Relaxed structures from a DFT study of Ge on Sb's site in GaAlSb2 (P-4m2)

They can include metastable forms and reference structures, such as a clean host or a free molecule. Learned potentials proposed many of the starting structures, and made any amorphous part.

A periodic cell (Al12Ga12GeSb23, charge -1), relaxed in r2SCAN+rVV10:
48
Lattice="-4.3383 -8.6766 -6.1288 4.3383 -8.6766 6.1288 -8.6766 4.3383 6.1288" pbc="T T T"
Al -6.369 -6.503 -3.168
Al -2.303 -6.511 -3.169
Al -2.178 -10.862 -3.053
Sb -2.173 -8.654 -1.565
Sb -6.498 -8.646 -1.559
Sb -6.503 -4.364 -1.561
Sb -2.168 -4.368 -1.563
Sb -2.126 -13.022 -1.499
Ga -8.66 -8.67 -0.014
Ga -4.333 -8.688 -0.018
Ga -0.016 -8.688 -0.011
Ga -8.67 -4.333 -0.02
Ga -4.336 -4.332 -0.026
Ga -0.012 -4.328 -0.006
Ga 0.004 -17.19 0.121
Ga 0.003 -13.18 0.129
Ge 0.003 -15.188 1.543
Sb -4.331 -10.852 1.518
Sb 0.006 -10.874 1.499
Sb -8.68 -6.503 1.52
Sb -4.345 -6.509 1.508
Sb 0.007 -6.511 1.515
Sb -8.703 -2.176 1.529
Sb -4.333 -2.168 1.514
Sb 0.004 -2.139 1.499
Al -6.495 -10.847 3.079
Al -2.152 -10.846 3.063
Al 2.16 -10.835 3.078
Al -6.51 -6.522 3.072
Al -2.171 -6.507 3.056
Al 2.168 -6.506 3.081
Al -6.515 -2.168 3.053
Al -2.155 -2.163 3.063
Sb -6.539 -13.01 4.629
Sb -6.544 -8.683 4.627
Sb -2.166 -8.674 4.6
Sb 2.21 -8.67 4.628
Sb -6.507 -4.338 4.598
Sb -2.167 -4.338 4.599
Sb -6.507 0.001 4.597
Ga -4.347 -8.689 6.12
Ga 0.014 -8.661 6.125
Ga 0.015 -4.35 6.121
Ga -4.336 -4.342 6.136
Sb -4.337 -6.518 7.656
Sb 0.027 -6.503 7.671
Sb -4.332 -2.163 7.652
Al -2.16 -6.491 9.202

A periodic cell (Al24Ga24GeSb47, charge -1), relaxed in r2SCAN+rVV10:
96
Lattice="8.6766 0 -12.2576 4.3383 13.0149 -6.1288 8.6766 4.3383 12.2576" pbc="T T T"
Al 10.86 10.851 -15.32
Sb 10.844 8.676 -13.782
Sb 10.853 13.043 -13.809
Sb 15.182 13.043 -13.811
Ga 13.014 8.669 -12.255
Ga 8.695 13.014 -12.27
Ga 13.02 13.012 -12.278
Ga 8.676 8.656 -12.245
Ga 8.678 0.182 -12.131
Ga 8.678 4.163 -12.133
Sb 8.678 6.465 -10.753
Ge 8.677 2.174 -10.701
Sb 13.014 6.497 -10.735
Sb 8.674 10.843 -10.734
Sb 13.016 10.847 -10.739
Sb 17.358 15.186 -10.731
Al 6.646 2.171 -9.295
Al 10.709 2.168 -9.298
Al 6.523 6.504 -9.191
Al 10.834 6.5 -9.195
Al 10.846 10.846 -9.195
Al 15.185 10.845 -9.195
Al 6.507 10.864 -9.178
Sb 6.516 4.313 -7.68
Sb 10.841 4.309 -7.683
Sb 6.506 8.679 -7.653
Sb 10.847 8.674 -7.655
Sb 10.845 13.015 -7.65
Sb 15.188 13.015 -7.65
Sb 15.187 8.676 -7.65
Sb 6.47 13.025 -7.626
Ga 4.358 4.338 -6.142
Ga 8.68 4.339 -6.149
Ga 12.998 4.33 -6.145
Ga 4.34 8.699 -6.115
Ga 8.677 8.679 -6.128
Ga 13.014 8.67 -6.126
Ga 8.662 13.027 -6.137
Ga 13.017 13.009 -6.125
Ga 17.357 13.017 -6.12
Sb 4.338 2.168 -4.609
Sb 8.681 2.167 -4.615
Sb 4.336 6.509 -4.607
Sb 8.676 6.503 -4.611
Sb 13.014 6.496 -4.609
Sb 13.02 10.839 -4.598
Sb 17.355 10.844 -4.599
Sb 4.338 10.892 -4.624
Sb 8.672 10.852 -4.608
Sb 13.008 15.182 -4.603
Sb 17.356 15.193 -4.603
Al 2.177 2.168 -3.051
Al 6.513 2.168 -3.071
Al 10.845 2.171 -3.066
Al 6.507 6.505 -3.066
Al 10.844 6.507 -3.067
Al 10.842 10.844 -3.065
Al 6.495 10.852 -3.066
Al 15.184 15.184 -3.063
Al 2.17 6.49 -3.049
Al 15.174 6.505 -3.048
Al 15.19 10.828 -3.046
Sb 2.132 4.327 -1.499
Sb 6.504 4.336 -1.522
Sb 10.854 4.34 -1.52
Sb 15.223 4.346 -1.495
Sb 6.506 8.677 -1.526
Sb 10.854 8.675 -1.52
Sb 15.222 8.667 -1.496
Sb 10.847 13.014 -1.522
Sb 15.183 13.012 -1.521
Ga 4.323 4.321 -0.007
Ga 8.679 4.335 -0.003
Ga 13.034 4.354 -0.003
Ga 8.679 8.674 -0.003
Ga 13.033 8.665 -0.002
Ga 8.664 13.024 -0.014
Ga 13.015 13.011 0.007
Sb 4.309 2.166 1.538
Sb 8.684 6.505 1.524
Sb 13.043 6.509 1.542
Sb 13.021 10.84 1.526
Sb 8.677 10.85 1.515
Sb 13.015 15.182 1.53
Al 6.49 2.168 3.06
Al 6.509 6.506 3.063
Al 10.861 6.508 3.064
Al 10.847 10.85 3.062
Al 10.849 15.202 3.081
Sb 6.508 4.337 4.607
Sb 10.846 4.339 4.609
Sb 10.848 8.68 4.607
Sb 10.847 13.019 4.608
Ga 8.677 4.339 6.137
Ga 8.68 8.671 6.138
Sb 8.674 6.505 7.667

A periodic cell (Al12Ga12GeSb23, charge -1), relaxed in HSE06:
48
Lattice="-4.3383 -8.6766 -6.1288 4.3383 -8.6766 6.1288 -8.6766 4.3383 6.1288" pbc="T T T"
Al -6.366 -6.503 -3.167
Al -2.303 -6.511 -3.172
Al -2.176 -10.861 -3.052
Sb -2.172 -8.653 -1.571
Sb -6.502 -8.648 -1.566
Sb -6.502 -4.362 -1.566
Sb -2.171 -4.37 -1.57
Sb -2.129 -13.023 -1.506
Ga -8.661 -8.672 -0.01
Ga -4.334 -8.685 -0.02
Ga -0.017 -8.69 -0.007
Ga -8.672 -4.331 -0.022
Ga -4.337 -4.334 -0.022
Ga -0.014 -4.326 -0.008
Ga 0.003 -17.192 0.125
Ga 0.001 -13.177 0.127
Ge 0.002 -15.186 1.546
Sb 0.009 -10.876 1.508
Sb -4.332 -10.849 1.522
Sb -8.681 -6.501 1.523
Sb -4.342 -6.512 1.516
Sb 0.006 -6.508 1.519
Sb -8.701 -2.179 1.537
Sb -4.334 -2.165 1.518
Sb 0.007 -2.142 1.507
Al -6.493 -10.847 3.08
Al -2.152 -10.847 3.06
Al 2.162 -10.835 3.079
Al -6.511 -6.523 3.07
Al -2.169 -6.507 3.057
Al 2.168 -6.506 3.078
Al -6.513 -2.168 3.055
Al -2.155 -2.163 3.061
Sb -6.542 -13.012 4.622
Sb -6.543 -8.682 4.621
Sb -2.169 -8.676 4.593
Sb 2.211 -8.669 4.622
Sb -6.51 -4.34 4.591
Sb -2.165 -4.337 4.593
Sb -6.505 0.003 4.591
Ga -4.348 -8.691 6.124
Ga 0.012 -8.659 6.123
Ga 0.015 -4.352 6.125
Ga -4.338 -4.34 6.134
Sb -4.337 -6.515 7.66
Sb 0.029 -6.506 7.68
Sb -4.329 -2.165 7.661
Al -2.16 -6.491 9.199

A periodic cell (Al12Ga12GeSb23, net moment 1 μB), relaxed in HSE06:
48
Lattice="-4.3383 -8.6766 -6.1288 4.3383 -8.6766 6.1288 -8.6766 4.3383 6.1288" pbc="T T T"
Al -6.372 -6.505 -3.169
Al -2.297 -6.509 -3.177
Al -2.177 -10.858 -3.058
Sb -6.504 -8.651 -1.557
Sb -2.168 -8.65 -1.561
Sb -6.505 -4.363 -1.556
Sb -2.173 -4.369 -1.559
Sb -2.129 -13.025 -1.498
Ga -8.661 -8.672 -0.014
Ga -4.334 -8.685 -0.028
Ga -8.674 -4.33 -0.027
Ga -4.339 -4.335 -0.026
Ga -0.013 -4.325 -0.018
Ga 0.004 -17.187 0.113
Ga 0.005 -13.182 0.113
Sb -4.331 -10.851 1.525
Sb 0.012 -10.88 1.515
Sb -8.683 -6.5 1.53
Sb -4.345 -6.513 1.521
Sb 0.005 -6.508 1.523
Sb -8.7 -2.177 1.544
Sb -4.336 -2.165 1.522
Sb 0.006 -2.138 1.513
Ge 0.001 -15.185 1.563
Al -2.17 -6.507 3.049
Al -6.512 -2.166 3.048
Al -6.491 -10.847 3.072
Al -2.151 -10.849 3.052
Al 2.165 -10.833 3.074
Al -6.512 -6.523 3.063
Al 2.169 -6.505 3.068
Al -2.157 -2.165 3.053
Sb -6.544 -13.011 4.63
Sb -6.541 -8.683 4.628
Sb -2.17 -8.676 4.599
Sb 2.21 -8.665 4.631
Sb -6.507 -4.34 4.596
Sb -2.165 -4.339 4.599
Sb -6.505 0.004 4.601
Ga -4.346 -8.691 6.117
Ga 0.011 -8.658 6.115
Ga -8.687 -4.353 6.112
Ga 0.015 -4.354 6.117
Ga -4.336 -4.339 6.128
Sb -4.338 -6.515 7.666
Sb 0.027 -6.506 7.686
Sb -4.329 -2.166 7.666
Al -2.161 -6.492 9.193

A periodic cell (Al12Ga12GeSb23, charge -1), relaxed in DD-RSH-CAM:
48
Lattice="-4.3383 -8.6766 -6.1288 4.3383 -8.6766 6.1288 -8.6766 4.3383 6.1288" pbc="T T T"
Al -6.366 -6.503 -3.167
Al -2.303 -6.511 -3.172
Al -2.176 -10.861 -3.052
Sb -2.172 -8.653 -1.58
Sb -6.501 -8.648 -1.575
Sb -6.502 -4.363 -1.575
Sb -2.171 -4.37 -1.579
Sb -2.128 -13.023 -1.515
Ga -8.661 -8.672 -0.01
Ga -4.334 -8.685 -0.02
Ga -0.017 -8.69 -0.007
Ga -8.671 -4.331 -0.022
Ga -4.337 -4.334 -0.022
Ga -0.013 -4.326 -0.008
Ga 0.003 -17.192 0.125
Ga 0.002 -13.177 0.127
Sb 0.009 -10.876 1.516
Sb -4.332 -10.849 1.531
Sb -8.681 -6.501 1.532
Sb -4.343 -6.511 1.525
Sb 0.006 -6.508 1.528
Sb -8.701 -2.179 1.546
Sb -4.334 -2.166 1.527
Sb 0.007 -2.142 1.516
Ge 0.002 -15.186 1.555
Al -6.493 -10.847 3.08
Al -2.152 -10.847 3.06
Al 2.162 -10.835 3.079
Al -6.511 -6.523 3.07
Al -2.169 -6.507 3.057
Al 2.168 -6.506 3.078
Al -6.513 -2.168 3.055
Al -2.155 -2.163 3.061
Sb -6.542 -13.011 4.614
Sb -6.543 -8.682 4.613
Sb -2.168 -8.676 4.585
Sb 2.212 -8.669 4.613
Sb -6.51 -4.34 4.583
Sb -2.165 -4.337 4.585
Sb -6.505 0.003 4.583
Ga -4.348 -8.691 6.124
Ga 0.012 -8.659 6.123
Ga 0.015 -4.352 6.125
Ga -4.338 -4.34 6.134
Sb -4.338 -6.516 7.668
Sb 0.029 -6.505 7.688
Sb -4.329 -2.165 7.669
Al -2.16 -6.491 9.199

A periodic cell (Al12Ga12GeSb23, net moment 1 μB), relaxed in DD-RSH-CAM:
48
Lattice="-4.3383 -8.6766 -6.1288 4.3383 -8.6766 6.1288 -8.6766 4.3383 6.1288" pbc="T T T"
Al -6.373 -6.505 -3.169
Al -2.297 -6.509 -3.177
Al -2.177 -10.858 -3.058
Sb -6.503 -8.651 -1.566
Sb -2.168 -8.65 -1.569
Sb -6.505 -4.363 -1.564
Sb -2.172 -4.368 -1.568
Sb -2.129 -13.025 -1.507
Ga -8.661 -8.672 -0.014
Ga -4.333 -8.685 -0.028
Ga -8.674 -4.33 -0.027
Ga -4.338 -4.335 -0.027
Ga -0.012 -4.325 -0.017
Ga 0.004 -17.187 0.113
Ga 0.005 -13.183 0.113
Sb -4.331 -10.851 1.534
Sb 0.012 -10.88 1.524
Sb -8.683 -6.501 1.539
Sb -4.345 -6.513 1.529
Sb 0.005 -6.508 1.531
Sb -4.336 -2.165 1.531
Sb 0.006 -2.138 1.522
Ge 0 -15.185 1.572
Sb -8.7 -2.177 1.553
Al -2.171 -6.507 3.048
Al -6.512 -2.166 3.048
Al -6.491 -10.847 3.072
Al -2.151 -10.849 3.053
Al 2.165 -10.833 3.074
Al -6.512 -6.523 3.063
Al 2.169 -6.505 3.068
Al -2.157 -2.164 3.053
Sb -6.543 -13.011 4.622
Sb -6.541 -8.683 4.62
Sb -2.169 -8.676 4.59
Sb 2.21 -8.665 4.622
Sb -6.507 -4.34 4.587
Sb -2.165 -4.339 4.591
Sb -6.505 0.004 4.592
Ga -4.346 -8.691 6.117
Ga 0.011 -8.658 6.115
Ga -8.687 -4.353 6.112
Ga 0.015 -4.354 6.117
Ga -4.336 -4.339 6.128
Sb -4.338 -6.515 7.675
Sb 0.027 -6.506 7.694
Sb -4.329 -2.166 7.674
Al -2.161 -6.492 9.193
